DFT results

According to rVV10, Be3SO2 [Cmc2_1] (remark: doubtful) has a hole mass (harmonic mean over directions) of 1.678 m_e.
At the TASK level, ordered K0.5Rb0.5NaCdTe2 [C222] shows a hole mass (harmonic mean over directions) of 0.636 m_e.
At the DFT-PBEsol level, ordered Ba0.5Sr0.5O2 [Cmmm] shows a hole mass (harmonic mean over directions) of 2.513 m_e.
At the optB86b-vdW level, InS3 [P1] shows a hole mass (harmonic mean over directions) of 1.592 m_e.
At the mBJ level, AuBO2 [Cc] shows a hole mass (harmonic mean over directions) of 0.762 m_e.
At the DFT (LDA) level, Al2ScIn3Sb6 [Pmm2] shows a hole mass (harmonic mean over directions) of 0.127 m_e.
At the GLLB-SC level, BiYS2Se [P2/m] (remark: doubtful) shows a hole mass (harmonic mean over directions) of 1.275 m_e.
According to TASK, Al2Cs2P2S [C2/m] has a hole mass (harmonic mean over directions) of 0.733 m_e.
At the DFT-HSE06 level, ordered AlAs0.8Sb0.2 [I-4m2] (remark: doubtful) shows a hole mass (harmonic mean over directions) of 0.273 m_e.
According to r²SCAN+D3(BJ), ordered Ba0.5Sr0.5CaOTe [P3m1] has a hole mass (harmonic mean over directions) of 0.845 m_e.
At the TASK level, LaLiS2 [P-3m1] (remark: doubtful) shows a hole mass (harmonic mean over directions) of 0.868 m_e.
According to TASK, KNa2TlCl4 [P2/m] has a hole mass (harmonic mean over directions) of 1.580 m_e.